Calculated properties

Hf₂ZrGeSi₂N₈ (C2) (ε = +2% along [010], all other strain components zero) was studied in DFT (PBEsol), where its energy relative to the unstrained cell equals 3.902 meV/atom and its uniaxial stress, positive in tension equals 5.426 GPa.
FeCoB (Ima2) (+0.75% isotropic strain within the (001) plane) was studied in PET-OMat-S (machine-learned potential), where its energy relative to the unstrained cell equals 1.333 meV/atom and its mean in-plane stress, positive in tension equals 3.165 GPa.
Na2CO3 (C2/m) (-1.5% biaxial strain in the (001) plane) was studied in PET-OMAD-S (machine-learned potential), where its energy relative to the unstrained cell equals 1.907 meV/atom and its mean in-plane stress, positive in tension equals -1.764 GPa.
In5Ga3Te8 (C2) (+0.8% biaxial strain in the (100) plane) was studied in DFT (PBEsol), where its energy relative to the unstrained cell equals 0.487 meV/atom and its mean in-plane stress, positive in tension equals 0.459 GPa.
Within rVV10, GeBiSbTe₄ (R3m) (-1.6% isotropic strain within the (0001) plane) is found to have an energy relative to the unstrained cell of 3.482 meV/atom and a mean in-plane stress, positive in tension of -1.048 GPa.
Within MACE-MPA-0 (machine-learned potential), Ti₃VO₈ (Cmmm) (-2.4% isotropic strain within the (100) plane) is found to have an energy relative to the unstrained cell of 21.36 meV/atom and a mean in-plane stress, positive in tension of -14.08 GPa.
TaNbMo2Co12 (P-6m2) (+1% biaxial strain in the (0001) plane, other dimensions held) was studied in PET-OMat-S (machine-learned potential), where its energy relative to the unstrained cell equals 4.066 meV/atom and its mean in-plane stress, positive in tension equals 5.404 GPa.
Within GFN1-xTB (tight binding), CoNi₃Si₈ (Cmmm) (+3% [001] uniaxial strain) is found to have an energy relative to the unstrained cell of 3.369 meV/atom and a uniaxial stress, positive in tension of 1.978 GPa.
IrCo (R3̄m) (-0.5% isotropic strain within the (0001) plane) was studied in MACE-MPA-0 (machine-learned potential), where its energy relative to the unstrained cell equals 1.470 meV/atom and its mean in-plane stress, positive in tension equals -3.681 GPa.
Ru4GeSi3 (R3) (+4.5% uniaxial strain along [0001], other dimensions held) was studied in MACE-MPA-0 (machine-learned potential), where its energy relative to the unstrained cell equals 24.55 meV/atom and its uniaxial stress, positive in tension equals 11.98 GPa.
Within DFT (PBEsol), Ga3AsP2O12 (C2) (+0.8% biaxial strain in the (100) plane) is found to have an energy relative to the unstrained cell of 0.416 meV/atom and a mean in-plane stress, positive in tension of 0.616 GPa.
Within DFT (PBE), ordered HgS₀.₅Te₀.₅ (P3m1) (ε = +2% along [0001], all other strain components zero) is found to have an energy relative to the unstrained cell of 2.770 meV/atom and a uniaxial stress, positive in tension of 1.363 GPa.
Within DFT (r2SCAN), BAlSb₂ (R3m) (+0.5% isotropic strain within the (0001) plane) is found to have an energy relative to the unstrained cell of 0.547 meV/atom and a mean in-plane stress, positive in tension of 0.718 GPa.
InGaAlP₃ (P3m1) (-2% isotropic strain within the (0001) plane) was studied in DFT (PBEsol), where its energy relative to the unstrained cell equals 9.408 meV/atom and its mean in-plane stress, positive in tension equals -3.529 GPa.
InGaPAs (P3m1) (+1.8% shear strain between [1-100] and [11-20]) was studied in GFN1-xTB (tight binding), where its energy relative to the unstrained cell equals 0.656 meV/atom and its shear stress equals 0.489 GPa.
Within DFT (PBEsol), BaPbZr2O6 (Amm2) (+4.5% biaxial strain in the (001) plane, other dimensions held) is found to have an energy relative to the unstrained cell of 58.45 meV/atom and a mean in-plane stress, positive in tension of 13.12 GPa.
sphalerite zinc selenide (-1% [111] uniaxial strain) was studied in DFT (PBE), where its energy relative to the unstrained cell equals 0.658 meV/atom and its uniaxial stress, positive in tension equals -0.827 GPa.
HfN (P63/mmc) (-1% biaxial strain in the (0001) plane) was studied in PET-MAD-S 1.6 (machine-learned potential), where its energy relative to the unstrained cell equals 3.813 meV/atom and its mean in-plane stress, positive in tension equals -5.519 GPa.
WCrO₆ (P2₁) (applied [001]–[100] shear of +5.4%) was studied in DFT (PBEsol), where its energy relative to the unstrained cell equals 6.429 meV/atom and its shear stress equals 2.929 GPa.
LiBiPb₂O₆ (R3) (-1.5% isotropic strain within the (0001) plane) was studied in PET-MAD-S 1.6 (machine-learned potential), where its energy relative to the unstrained cell equals 3.703 meV/atom and its mean in-plane stress, positive in tension equals -2.801 GPa.
TiSi (titanium monosilicide) (Cmmm) (-2.4% [001] uniaxial strain) was studied in PET-MAD-S 1.6 (machine-learned potential), where its energy relative to the unstrained cell equals 5.461 meV/atom and its uniaxial stress, positive in tension equals -5.078 GPa.
HfSnPtSe6 (P3m1) (+2% uniaxial strain along [1-100], other dimensions held) was studied in SevenNet-0+D3(BJ) (machine-learned potential), where its energy relative to the unstrained cell equals 2.475 meV/atom and its uniaxial stress, positive in tension equals 1.652 GPa.
Within MACE-MPA-0 (machine-learned potential), HfZr₂VN₄ (P4mm) (-1% isotropic strain within the (001) plane) is found to have an energy relative to the unstrained cell of 3.677 meV/atom and a mean in-plane stress, positive in tension of -5.236 GPa.
Li₂Co₃NbO₈ (R3̄m) (-2% [11̄00] uniaxial strain) was studied in DFT (PBE), where its energy relative to the unstrained cell equals 2.347 meV/atom and its uniaxial stress, positive in tension equals -3.565 GPa.